First-principles data

formula & case & functional & remark & log10 of the rate of passing over the activation barrier in s⁻¹ per available site, gas reactant at 1 Torr, 25 °C & log10 of the rate of passing over the activation barrier in s⁻¹ per available site, gas reactant at 1 Torr, 250 °C & log10 of the rate of passing over the activation barrier in s⁻¹ per available site, gas reactant at 1 Torr, 600 °C & log10 of the surface reaction rate constant in s⁻¹ at 25 °C, from the adsorbed state & log10 of the surface reaction rate constant in s⁻¹ at 250 °C, from the adsorbed state \\
\hline
α-quartz SiO2(0001) with 9.7 F per nm² & etch step (*O)2SiF2 + CF3(g) → (*O)SiF2(CF3) + *O• (CF3• breaking the Si-O back bond, from the Si side), 1.44 nm² cell & transition-state theory on ωB97M-V//r²SCAN+rVV10 & r2SCAN+rVV10 missed its lab check on barriers; semilocal DFT tends to lower or remove radicals' barriers & -44.1 & -24.6 & -14.0 & -36.0 & -15.7 \\